Crystal & Symmetry & Functional & ⟨d$_{NN}$⟩ (As site, 6-fold coordination) [Å] \\
\hline
Ba2LaAsO6 & C2/m & r2SCAN & 1.856 \\
AsBrSe & P2$_{1}$/m & HSE06+D3 & 2.723 \\